crystal & symmetry & method & calculated direct band gap [eV] \\
\hline
Ce3CdAlS7 & P63, #173 & r2SCAN & 0.89 \\